AgCrS2 [#160]
functional: r2SCANh
band gap by r2SCANh: 2.04 eV
excess of the least direct gap over the band gap by r2SCANh: 0.45 eV